HfGe$_{11}$N$_{16}$ [Pm], (2 0 $\bar{1}$) surface plane | r²SCAN (remark: may be polar) | γ$_{surf}$: 1.66 J m⁻²
Nb3B2 [P4/mbm], (001) surface | GGA-PBEsol | γ$_{surf}$: 3.63 J m⁻²
potassium aluminum selenide (KAlSe$_{2}$) [I4/mcm], (3 0 1) surface plane | r²SCAN | γ$_{surf}$: 0.32 J m⁻²
Hf-Al compound HfAl$_{2}$ [Fd$\bar{3}$m], (1 1 0) surface plane | r²SCAN | γ$_{surf}$: 1.79 J m⁻²
strontium tin arsenide (Sr$_{14}$Sn$_{3}$As$_{12}$) [R3], (11$\bar{2}$3) surface plane | r²SCAN | γ$_{surf}$: 0.70 J m⁻²
V-phase Ti$_{4}$Ni$_{4}$Si$_{7}$, (2 1 1) surface plane, non-spin-polarized | r²SCAN | γ$_{surf}$: 2.02 J m⁻²
Zn$_{4}$Te$_{3}$Se [I$\bar{4}$2m], (1 0 2) surface plane | r²SCAN+rVV10 | γ$_{surf}$: 0.46 J m⁻²
CuCd2InS4 [I-42m], (102) surface | r²SCAN+rVV10 | γ$_{surf}$: 0.64 J m⁻²